crystal; space group; functional; remark; YAgS2–YAgSe2 mixing energy (C2/m endmembers as reference) [meV/atom]
Y2Ag2Se3S; Cm; revTPSS; doubtful: it includes the strain energy of another functional's geometry; 4.103
Y2Ag2SeS3; Cm; r2SCAN0; doubtful: it includes the strain energy of another functional's geometry; 5.821